DFT results

* potassium molybdenum oxide (K₂Mo₂O₇) [Cmce]: r2SCAN magnetization M 0.00 Bohr magnetons per atom
* Rb4La4Ta6ReSbO28 [Cm]: r²SCANh magnetization M 0.00 Bohr magnetons per atom
* palladium titanium nitride (PdTi₃₉N₄₀) [I4]: r2SCAN magnetization M 0.00 Bohr magnetons per atom
* SrY₄Si₃O₁₃ [P-3]: r2SCAN magnetization M 0.00 Bohr magnetons per atom
* strontium yttrium zirconium nitride (SrY₂Zr₆N₉) [P-31m]: r2SCAN magnetization M 0.00 Bohr magnetons per atom
* NaSr₆O₆F [R-3]: r2SCAN magnetization M 0.00 Bohr magnetons per atom
* cerium palladium oxide (Ce₃Pd₂O₈) [I4/mmm]: r2SCAN magnetization M 0.00 Bohr magnetons per atom
* MnAg3In2 [Pm]: PBEsol magnetization M 0.00 Bohr magnetons per atom
* LiAgGaAlS4 [I-4]: HSE06 magnetization M 0.00 Bohr magnetons per atom
* thallium rhenium oxide (TlReO₄) [Pbcn]: r²SCAN+rVV10 magnetization M 0.00 Bohr magnetons per atom
* CaPt₂Al intermetallic [P6₃/mmc]: PBEsol magnetization M 0.00 Bohr magnetons per atom
* potassium nickel oxide (K₂NiO₂) [I4/mmm]: r²SCAN+U magnetization M 0.00 Bohr magnetons per atom
* Sr₄Co₃TeO₁₂ [R-3]: r²SCAN+U magnetization M 0.00 Bohr magnetons per atom
* lanthanum oxide (La₃O) [R-3c]: r2SCAN magnetization M 0.00 Bohr magnetons per atom
* Ca2Sc2O5 [Pnma]: r²SCAN+rVV10 magnetization M 0.00 Bohr magnetons per atom
* Ba₂TeSe₅ [Pmmn]: r2SCAN magnetization M 0.00 Bohr magnetons per atom
* HfPo₂ [P-3m1]: r²SCAN+D4 magnetization M 0.00 Bohr magnetons per atom
* cinnabar-type HgSe: r2SCAN magnetization M 0.00 Bohr magnetons per atom
* Cs3Hf12N16 [P321]: r²SCAN+rVV10 magnetization M 0.00 Bohr magnetons per atom
* Mg3CdIn8S16 [P2/m]: r²SCAN+rVV10 magnetization M 0.00 Bohr magnetons per atom
* BaLuGaO₂S₂ [Pnma]: r²SCAN+rVV10 magnetization M 0.00 Bohr magnetons per atom
* rubidium iridium aluminum antimonide (RbIr₄Al₃Sb) [P4/nmm]: r²SCAN+rVV10 magnetization M 0.00 Bohr magnetons per atom
* Zn₈Se₃S₅ [I-43m]: r²SCAN+rVV10 magnetization M 0.00 Bohr magnetons per atom
* KB5C [P4/nmm]: r2SCAN magnetization M 0.00 Bohr magnetons per atom
* As₂O₅ [Pnma]: HSE06 magnetization M 0.00 Bohr magnetons per atom
* W2TeSe3 [P3m1]: r²SCAN+rVV10 magnetization M 0.00 Bohr magnetons per atom
* iron arsenide (Fe₃As) [Pm-3n]: r2SCAN magnetization M 2.00 Bohr magnetons per atom
* PbTe23S11O80(SO4) [P1]: r²SCAN+rVV10 magnetization M 0.00 Bohr magnetons per atom
* GaCrSiO₅ [Pnnm]: r2SCAN magnetization M 0.00 Bohr magnetons per atom
* Zn₄In₃Ge₄Te₁₂ [P3m1]: r²SCAN+rVV10 magnetization M 0.00 Bohr magnetons per atom
* hafnium nickel silicide (HfNi₆Si₄) [P-6m2]: r2SCAN magnetization M 0.00 Bohr magnetons per atom
* bismuth aluminum tin oxide (BiAlSn₂O₈) [Immm]: r2SCAN magnetization M 0.00 Bohr magnetons per atom